Computed values

| Formula | Space group | Case | Functional | Remark | Result |
|---|---|---|---|---|---|
| YBi2SbS6 | Cm | Br at the S position (BrS) (site 4 of 6), 16.7% Br-doped | PBE+D3(BJ) | - | lattice parameter a 18.93 Å; unit cell dimension b 3.967 Å; cell length c 7.050 Å; average distance from the dopant site to its 6 nearest neighbors 3.208 Å; relative change in mean atomic volume 5.755 % |
| (100)-oriented NbNiAl2 surface | I-4m2 | 3.8 Å thick film | PBEsol | doubtful | density of states within about 0.2 eV of the Fermi energy 0.604 states/eV per atom |
| PtPdS4 | P2/m | 2D slab, 2L | PBE+D3(BJ) | - | ionization potential (IP) 5.44 eV |
| WTaS4 | P-6m2 | neutral vacant S site (VS) (next to 3 Ta), 24-atom host supercell | r2SCAN | - | density of states within about 0.4 eV of the Fermi energy 0.218 states/eV per atom |